| crystal | space group | case | method | remark | result | expt. |
|---|---|---|---|---|---|---|
| orthorhombic Al8Cr2Fe2Nd | No. 69 | - | DFT (r2SCAN) | - | G 80 GPa; Young's modulus (Y) 190 GPa | - |
| tetragonal N16Sr8Ti7V | No. 99 | - | DFT (r2SCAN) | - | calculated energy band gap 0.00 eV | - |
| orthorhombic Cr2PtRb2Te4 | No. 69 | - | r²SCAN+rVV10 | - | average volume per atom 31.5 Å³ per atom | - |
| orthorhombic CmCoSi | No. 62 | - | DFT (r2SCAN) | - | calculated energy band gap 0.00 eV | - |
| ScRuN | P4/mmm | - | DFT (r2SCAN) | - | average volume per atom 12.3 Å³ per atom | - |
| Nb3Fe8Zn | R3m | - | DFT (r2SCAN) | - | maximum atomic magnetic moment μ_max 3.17 Bohr magnetons; saturation magnetization 0.00 T; Fermi-level spin polarization magnitude 0.00 %; energy advantage of parallel spin alignment over the best alternative arrangement -48 meV per magnetic atom | - |
| orthorhombic Cd2Pb2Sr3 | No. 71 | - | DFT (r2SCAN) | - | ρ_calc 6.30 g/cm³; energy relative to the most stable decomposition products 31 meV atom⁻¹; cohesive energy E_c 2.43 eV atom⁻¹; total density of states (TDOS) at E_F 0.38 per eV per atom | - |
| trigonal Li3P2Sc(01-13) surface | No. 164 | - | DFT (r2SCAN) | perhaps lowered by a distortion | specific surface energy 0.80 J/m2 | - |
| triclinic Br3CdCl2 | No. 2 | - | r²SCAN+rVV10 | - | ρ_calc 3.95 g/cm³; energy relative to the most stable decomposition products 71 meV atom⁻¹; cohesive energy E_c 2.04 eV atom⁻¹ | - |
| InAlSn3N4 | Pm | - | r²SCAN+rVV10 | - | E_form -0.33 eV atom⁻¹ | - |
| monoclinic Ag3GeInO5 | No. 11 | - | r²SCAN+rVV10 | - | average volume per atom 13.2 Å³ per atom | - |
| Lu2ZnO4 | Fddd | - | DFT (r2SCAN) | - | net magnetization 0.00 μ_B/atom | - |
| orthorhombic Fe4S3 | No. 51 | - | r²SCAN+rVV10 | - | ρ_calc 4.49 g/cm³; energy relative to the most stable decomposition products 40 meV atom⁻¹; cohesive energy E_c 4.55 eV atom⁻¹; total density of states (TDOS) at E_F 0.11 per eV per atom | - |
| monoclinic K2Te8Ti5 | No. 6 | double counting: fixed, bands: r2scan, kelvin: 600 | r²SCAN+DMFT at 600 K with a fixed double counting | - | spectral weight on magnetic ions normalised to the total at the poorer edge of the DMFT energy gap, assigned 0 if there is no gap or a broad band sets it 0.00 % | - |
| Ga13Se6 | P-3 | no spin | r²SCAN+rVV10 | - | average volume per atom 22.9 Å³ per atom | - |
| orthorhombic bromine(V) fluoride | No. 36 | - | AFQMC on cohesion (against r²SCAN+rVV10) | - | AFQMC correction to the cohesive energy -0.25 eV atom⁻¹ | - |
| triclinic Ba2NiO5Pd | No. 2 | - | r²SCAN+U | - | E_form -1.87 eV atom⁻¹ | - |
| rock salt cobaltous oxide | - | - | r²SCAN+U | - | ρ_calc 6.43 g/cm³ | density 6.48 g/cm³ (halite type) |
| rhombohedral N2Nb3 | No. 167 | - | DFT-PBEsol | - | net magnetization 0.00 μ_B/atom | - |
| tetragonal Al3Rh4Ti | No. 123 | - | DFT (r2SCAN) | - | net magnetization 0.00 μ_B/atom | - |
| orthorhombic NbSV2 | No. 63 | - | DFT (r2SCAN) | - | bulk modulus B 214 GPa | - |
| tetragonal KNiO2 | No. 122 | - | DFT (r2SCAN) | - | bulk modulus B 64 GPa | - |
| monoclinic ordered Ge0.4Si0.6Se | No. 5 | - | r²SCAN+rVV10 | - | calculated energy band gap 1.14 eV | - |
| YAlO3 | Pnma | - | a learned potential, quasi-harmonic to first order, on a structure that the potential relaxed and DFT didn't | - | average linear thermal expansion coefficient at 300 K (machine-learning potential) 6.5 ppm/°C; mean linear thermal expansion coefficient from 300 to 1000 K predicted by a machine-learning potential 8.3 ppm/°C; thermodynamic Grüneisen parameter at 300 K computed with a machine-learned interatomic potential 1.39; thermal pressure coefficient αK_T at 300 K (MLIP) 4.07 MPa/K; linear thermal expansion coefficient along the a axis at 300 K from a machine-learning potential 2.7 ppm/°C; linear thermal expansion coefficient along the b axis at 300 K from a machine-learned potential 8.0 ppm/°C | linear thermal expansion coefficient 9 10⁻⁶/K (perovskite, single crystal), linear thermal expansion coefficient 8.2 10⁻⁶/K |
| tetragonal LaO2Zr | No. 115 | - | DFT (r2SCAN) | - | ρ_calc 5.99 g/cm³; cohesive energy E_c 6.68 eV atom⁻¹; total density of states (TDOS) at E_F 0.388 per eV per atom | - |
| monoclinic Co2Sb2Se5 | No. 11 | - | r²SCAN+rVV10 | - | E_form -0.29 eV atom⁻¹ | - |
| MgVN2 | R-3m | no spin | DFT (r2SCAN) | - | E_form -1.15 eV atom⁻¹ | - |
| orthorhombic Fe2GaY6 | No. 71 | double counting: fixed, bands: r2scan, kelvin: 600 | r²SCAN+DMFT at 600 K with a fixed double counting, paramagnetic | - | DMFT spectral gap in the paramagnetic state 0.0 eV; DFT+DMFT mass enhancement factor 1.35; DMFT electronic specific heat coefficient per formula unit 35.7 mJ/(mol K²); max. long-lived local moment m_z (DMFT, PM phase) 0.73 Bohr magnetons; maximum DMFT instantaneous local moment √⟨m_z²⟩ 1.93 Bohr magnetons | - |
| rhombohedral Pb2PoS | No. 166 | - | HSE06 with spin-orbit coupling | - | SOC-induced band gap narrowing (HSE06) 0.68 eV; HSE06 band gap without SOC 0.68 eV | - |
| trigonal FeNbTe2(0001) surface | No. 156 | - | r²SCAN+rVV10 | - | specific surface energy 0.19 J/m2 | - |
| Ga3P4 | Cmc21 | - | r²SCAN+rVV10 | - | E_form -0.39 eV atom⁻¹ | - |
| Ag2MnSe3S | P1 | - | r²SCAN+rVV10 | - | average volume per atom 22.1 Å³ per atom | - |